Q: What does DD-RSH-CAM give for Ba2Al2O5 [C2/m, monoclinic]?
A: The theoretical smallest direct gap is 7.152 eV.

Q: What does DFT-PBEsol give for Ca4Au [Pm-3m, cubic]?
A: The theoretical band gap is 0.0 eV.